Calculated properties

At the HSE06 level, TiRh₄Al₃ (P4/mmm, no. 123) shows a heat of formation of -1.29 eV/atom.
According to HSE06+D3(BJ), MgBiSbF₁₂ (P1, no. 1) (biaxially strained by +1.5% in the (001) plane) has a cell volume per atom of 14.0 Å³ per atom.
At the PET-OMAD-S (machine-learned potential) level, MgCdZn₂Te₂Se₂ (C2, no. 5) shows a G_Hill of 18.10 GPa, a Young's modulus E in the Hill approximation of 48.23 GPa, a maximum zone-centre phonon frequency ω_max of the modelled cell of 287.9 cm⁻¹, an alloy formation enthalpy from the I-42m parent compounds MgCdZn₂Te₄ and MgCdZn₂Se₄ of 9.936 meV/atom, a Poisson's ratio (Voigt–Reuss–Hill average) of 0.332 and a longitudinal sound speed in the polycrystalline material of 3.748 km/s.
According to LDA, CaAg₄P₂ (Cmmm, no. 65) (2.5 GPa) has a cell volume per atom of 16.8 Å³ per atom.
According to PET-OMat-S (machine-learned potential), PdAgAl₂ (P4/mmm, no. 123) has a bulk modulus B of 117 GPa.
At the PET-OMat-S (machine-learned potential) level, RuIr₂Cu (P4/mmm, no. 123) shows a C44 of 160.5 GPa, a Poisson's ratio (Voigt–Reuss–Hill average) of 0.268, a longitudinal sound speed in the polycrystalline material of 5.169 km/s, a speed of sound (shear waves, polycrystal) of 2.911 km/s and a θD from elastic constants of 402.6 K.
According to HSE06+BSE, Ba2HFBr2 (P-4m2) has a refractive index n at 589 nm with electron-hole interaction of 2.080.
At the rVV10 level, ZrMoS₄ (Pm, no. 6) (biaxially strained by -1.5% in the (001) plane) shows a cell volume per atom of 19.9 Å³ per atom.